Within r2SCAN, CaMg3O4 (space group Imm2) is found to have a magnetization M of 0.0 μB/atom.
Within r2SCAN+U+rVV10, orthorhombic indium monosulfide is found to have a magnetization M of 0.0 μB/atom.
Within r2SCAN, Ac4BiTe3 (space group I4/mmm) is found to have a magnetization M of 0.0 μB/atom.
Within r2SCAN, HfTe5 (space group Cmcm) is found to have a magnetization M of 0.0 μB/atom.
As2NiO4 (space group P4_2/mbc) was studied in r2SCAN, where its magnetization M equals 0.0 μB/atom.
Sc3AlSi2 (space group Immm) was studied in r2SCAN, where its magnetization M equals 0.0 μB/atom.
Within r2SCAN, Ca2FeAlPO3 (space group P4/nmm) is found to have a magnetization M of 0.0 μB/atom.
Within HSE06+D3, Ag2S4SiZn (space group I-4) is found to have a magnetization M of 0.0 μB/atom.
BaZr5O11 (space group P21/c) was studied in r2SCANh, where its magnetization M equals 0.0 μB/atom.
EuS4Tb2 (space group I-42d) was studied in r2SCAN (remark: 4f moments left out; the magnetic order is undecided), where its magnetization M equals 1.0 μB/atom.
Within r2SCAN+rVV10, AlNaS4Zn2 (space group I-42m) is found to have a magnetization M of 0.0 μB/atom.
Within r2SCAN+rVV10, Te2Se (space group P63mc) is found to have a magnetization M of 0.0 μB/atom.
Co3GaNb2 (space group P6_3/mmc) was studied in r2SCAN, where its magnetization M equals 1.1 μB/atom.
Ca3Si2P4 (space group P21/c) was studied in r2SCAN+rVV10, where its magnetization M equals 0.0 μB/atom.
Within r2SCAN+rVV10, Cd5Ga2Se8 (space group I-4m2) is found to have a magnetization M of 0.0 μB/atom.
Within r2SCAN, platinum digermanide (space group Pnnm) is found to have a magnetization M of 0.0 μB/atom.